{"compound": "Co₃Pd(100) slab", "space_group": "Imm2", "system": "t_film = 5.1 Å", "method": "PBEsol", "specific surface energy [J m-2]": 2.50}
{"compound": "Ga₂NP(112̄0) slab", "space_group": "R3m", "system": "t_film = 3.6 Å", "method": "PBE", "specific surface energy [J m-2]": 0.34}
{"compound": "hcp Pd(101̄0) slab", "system": "t_film = 14.1 Å", "method": "MACE-MPA-0 (machine-learned potential)", "specific surface energy [J m-2]": 1.36, "expt.": "Pd (fcc, Fm-3m): mean surface energy = 2.1 J/m²"}
{"compound": "MgGeN2", "space_group": "P3m1", "system": "(11-20) surface, 8.0 Å film", "method": "PET-MAD-S 1.6 (machine-learned potential)", "specific surface energy [J m-2]": 1.29}
{"compound": "ScAlO3", "space_group": "R3c", "system": "(11-20) surface, 7.6 Å film", "method": "LDA", "remark": "doubtful: it includes the strain energy of another functional's geometry", "specific surface energy [J m-2]": 1.90}
{"compound": "LaYO₃(112̄0) slab", "space_group": "P3̄m1", "system": "t_film = 5.6 Å", "method": "LDA", "specific surface energy [J m-2]": 1.46}
{"compound": "PbSiGe2", "space_group": "Pmn21", "system": "(100) surface, 4.2 Å film", "method": "PBE", "specific surface energy [J m-2]": 0.35}
{"compound": "galena (PbS)", "system": "(110) facet, t_film = 12.5 Å", "method": "PBE", "remark": "doubtful: it includes the strain energy of another functional's geometry", "specific surface energy [J m-2]": 0.38}
{"compound": "Sb2Te3", "space_group": "Immm", "system": "(100) surface, 8.6 Å film", "method": "LDA", "remark": "doubtful: it includes the strain energy of another functional's geometry", "specific surface energy [J m-2]": 0.38}
{"compound": "MoPt(100) slab", "space_group": "Pmma", "system": "t_film = 11.3 Å", "method": "MEAM (force field)", "specific surface energy [J m-2]": 2.29}
{"compound": "clausthalite (PbSe)", "system": "(001) facet, t_film = 12.4 Å", "method": "SevenNet-l3i5 (machine-learned potential)", "specific surface energy [J m-2]": 0.14}
{"compound": "NiCuSe₂S₂(110) slab", "space_group": "P2/m", "system": "t_film = 5.8 Å", "method": "PBE", "remark": "doubtful: it includes the strain energy of another functional's geometry", "specific surface energy [J m-2]": 0.12}
{"compound": "ReFe3", "space_group": "P63/mmc", "system": "(10-11) surface, 8.8 Å film", "method": "PET-OMat-S (machine-learned potential)", "specific surface energy [J m-2]": 3.16}
{"compound": "Cd₃SSeTe(100) slab", "space_group": "Imm2", "system": "t_film = 4.4 Å", "method": "PBEsol+D3(BJ)", "remark": "doubtful: it includes the strain energy of another functional's geometry", "specific surface energy [J m-2]": 0.53}
{"compound": "In₅NAs₄(112̄0) slab", "space_group": "R3m", "system": "t_film = 8.5 Å", "method": "PET-MAD-S 1.6 (machine-learned potential)", "specific surface energy [J m-2]": 0.42}
{"compound": "FeB", "space_group": "Cmcm", "system": "(001) surface, 4.4 Å film", "method": "PBEsol", "specific surface energy [J m-2]": 3.48}
{"compound": "AuAg₆(112̄0) slab", "space_group": "R3̄", "system": "t_film = 11.4 Å", "method": "PBE", "remark": "doubtful: it includes the strain energy of another functional's geometry", "specific surface energy [J m-2]": 0.85}
{"compound": "CuGaOS", "space_group": "P3m1", "system": "(11-20) surface, 5.2 Å film", "method": "PBEsol", "specific surface energy [J m-2]": 0.24}
{"compound": "TiW", "space_group": "Cmmm", "system": "(010) surface, 13.7 Å film", "method": "PBE", "specific surface energy [J m-2]": 2.43}
{"compound": "Sc₂O₃(112̄0) slab", "space_group": "R3m", "system": "t_film = 5.1 Å", "method": "SevenNet-l3i5+D3(BJ) (machine-learned potential)", "specific surface energy [J m-2]": 1.29}
{"compound": "HfMoCN(112̄0) slab", "space_group": "P3m1", "system": "t_film = 4.4 Å", "method": "MACE-MPA-0 (machine-learned potential)", "specific surface energy [J m-2]": 2.18}
{"compound": "ordered Hf₀.₅Ti₀.₅NiSn(110) slab", "space_group": "Pmn2₁", "system": "t_film = 11.5 Å", "method": "PET-OMat-S (machine-learned potential)", "specific surface energy [J m-2]": 1.93}
{"compound": "tetragonal BaO₂(001) slab", "system": "t_film = 13.7 Å", "method": "r2SCAN+rVV10", "specific surface energy [J m-2]": 0.47}
{"compound": "Nb₂MoCN₂(112̄0) slab", "space_group": "P6̄m2", "system": "t_film = 8.9 Å", "method": "PBE", "specific surface energy [J m-2]": 2.53}
{"compound": "NiCu₅(010) slab", "space_group": "Cmmm", "system": "t_film = 10.6 Å", "method": "optB88-vdW", "remark": "doubtful: it includes the strain energy of another functional's geometry", "specific surface energy [J m-2]": 1.87}
{"compound": "ordered Ta₀.₅Nb₀.₅P(010) slab", "space_group": "Imm2", "system": "t_film = 8.4 Å", "method": "LDA", "remark": "doubtful: it includes the strain energy of another functional's geometry", "specific surface energy [J m-2]": 3.25}
{"compound": "GaAlO3", "space_group": "R-3", "system": "(11-20) surface, 7.4 Å film", "method": "r2SCAN", "specific surface energy [J m-2]": 1.90}
{"compound": "Hf₄ZnSn(010) slab", "space_group": "C2/m", "system": "t_film = 3.6 Å", "method": "LDA", "specific surface energy [J m-2]": 2.19}
{"compound": "TiVWN₃(010) slab", "space_group": "Amm2", "system": "t_film = 7.1 Å", "method": "PET-MAD-S 1.6 (machine-learned potential)", "specific surface energy [J m-2]": 3.13}
{"compound": "ordered In₀.₆Ga₀.₄As₀.₈Sb₀.₂(100) slab", "space_group": "Imm2", "system": "t_film = 6.4 Å", "method": "PBEsol", "specific surface energy [J m-2]": 0.58}
{"compound": "WMoSi4", "space_group": "P4/mmm", "system": "(110) surface, 9.1 Å film", "method": "PET-OMAD-S (machine-learned potential)", "specific surface energy [J m-2]": 2.20}
{"compound": "rock-salt SnTe", "space_group": "Fm-3m", "system": "(001) surface, 12.6 Å film", "method": "SevenNet-l3i5 (machine-learned potential)", "specific surface energy [J m-2]": 0.14}